1. CsCl-type ZnLa (Pm-3m), r2SCAN structure: r²SCAN (remark: the lattice has imaginary phonons at 295 K in one or more functionals) ballistic-limit conductance per cross-sectional area, current crossing the (001) plane 0.575 ×10¹⁵ S/m², ballistic-limit conductance per cross-sectional area, current crossing the (110) plane 0.632 ×10¹⁵ S/m², ballistic-limit conductance per cross-sectional area, current crossing the (111) plane 0.648 ×10¹⁵ S/m²
2. Cd11Ba (I41/amd), r2SCAN structure: HSE06 ballistic-limit conductance per cross-sectional area, current crossing the (001) plane 0.215 ×10¹⁵ S/m², ballistic-limit conductance per cross-sectional area, current crossing the (100) plane 0.254 ×10¹⁵ S/m², ballistic-limit conductance per cross-sectional area, current crossing the (110) plane 0.247 ×10¹⁵ S/m², ballistic-limit conductance per cross-sectional area, current crossing the (101) plane 0.236 ×10¹⁵ S/m², ballistic-limit conductance per cross-sectional area, current crossing the (111) plane 0.244 ×10¹⁵ S/m²